Simulation summary

| crystal | case | functional | remark | result |
|---|---|---|---|---|
| clean Si(111) (2×2) reconstructed with adatoms | reaction Si3H8(g) → SiH(SiH3)2* + H* (dissociative adsorption; SiH(SiH3)2 goes to the Si adatom and H to the Si rest atom) at an adatom and the nearest rest atom (bare Si and bare Si), 1.54 nm² cell | r2SCAN+rVV10 | - | Δμ_⊥ per cell (TS minus unreacted surface, positive toward vacuum) 0.16 e Å; transition-state Hirshfeld charge of the reacting hydrogen atom -0.07 e; outward dipole moment change of the cell, from the pre-step surface to the adsorbed products 0.18 e Å |
| amorphous SiO2 surface bearing 1.4 free OH groups per square nanometer | etch step (*O)3SiF + HF(g) + NH3(g) → (*O)2SiF2 + *OH + NH3(g) (HF breaking the Si-O back bond, with NH3 as the proton's relay), at the Si that starts bonded to F at 1.58, O at 1.62, O at 1.64 and O at 1.66 Å, whose 1.66 Å bond breaks, 1.45 nm² cell | r2SCAN+rVV10 | one patch of a glass that a learned potential made; one site of one small amorphous model; the saddle covers only a later part of the step; the surface is metastable, as it has a lower form | Δμ_⊥ per cell (initial surface → TS, outward positive) 0.46 e Å |